[r²SCAN] monoclinic CoPt₃ (C2/m, #12), ε_biax = +3.6% in the (001) plane, all other strains zero: calculated energy gap = 0.00 eV
[B3PW91] cubic Rb₃SeO₄F (P4̄3m, #215): calculated energy gap = 6.33 eV
[r2SCAN+SOC] HfCuAl (Immm), on the lattice of HfCuZn: calculated energy gap = 0.00 eV
[DFT-LDA] tetragonal Ga₄AsSb₃ (P4̄m2, #115), cell parameters taken from Al₄AsSb₃: calculated energy gap = 0.00 eV [measured: unstrained GaAs0.25Sb0.75 (alloy, F-43m): band gap 0.68 eV (polycrystal, 300 K, optical)]